First-principles data

Task: estimate the r2SCAN+D3(BJ) result for Sn2PtS5Se (Cm).
Answer: ΔHf -0.6 eV/atom

Q: What does vdW-DF2 give for La2Cu3Ga (Fmmm) (remark: doubtful: it includes the strain energy of another functional's geometry)?
A: The ΔHf is -0.4 eV/atom.

Q: What does HSE06+D3(BJ) give for ZrPt2S2Se4 (P3m1) (remark: doubtful: it includes the strain energy of another functional's geometry)?
A: The ΔHf is -0.9 eV/atom.

Task: estimate the HSE06 result for GaAlO3 (R3c).
Answer: ΔHf -2.6 eV/atom

Task: estimate the HSE06 result for SrV3O8 (C2/m) (remark: doubtful: it includes the strain energy of another functional's geometry).
Answer: ΔHf -2.7 eV/atom

Task: estimate the LDA result for PtNb2S4Se2 (C2/m) (remark: doubtful: it includes the strain energy of another functional's geometry).
Answer: ΔHf -0.9 eV/atom

Q: What does MACE-MPA-0 (machine-learned potential) give for TaRuO4 (I41md)?
A: The ΔHf is -2.1 eV/atom.

Task: estimate the BEEF-vdW result for RhAgAuZn3 (I4/mmm).
Answer: ΔHf -0.2 eV/atom

Q: What does LDA give for Mg2LaZn2 (I4/mmm) (remark: doubtful: it includes the strain energy of another functional's geometry)?
A: The ΔHf is -0.2 eV/atom.

Q: What does SevenNet-l3i5 (machine-learned potential) give for ZrCr6P4 (P-6m2)?
A: The ΔHf is -0.6 eV/atom.

Q: What does rVV10 give for monoclinic tungstia (P21/c) (remark: doubtful: it includes the strain energy of another functional's geometry)?
A: The ΔHf is -2.3 eV/atom.
Experiment gives WO3 (P21/c) a formation enthalpy of -200.84 kcal/mol (298 K, yellow form).

Task: estimate the PBEsol result for SrMoW5S8 (P1).
Answer: ΔHf -0.8 eV/atom

Task: estimate the PBEsol result for Ti3Rh6SnGe2 (Immm).
Answer: ΔHf -0.8 eV/atom

Q: What does r2SCAN+SOC give for SrLa2 (I4/mmm)?
A: The ΔHf is 0.1 eV/atom.

Task: estimate the PBEsol result for Mg8Rh2Au (C2/m).
Answer: ΔHf -0.3 eV/atom

Task: estimate the MS1 result for BaSrLa2Ti4O12 (I4/mmm) (remark: doubtful: it includes the strain energy of another functional's geometry).
Answer: ΔHf -3.4 eV/atom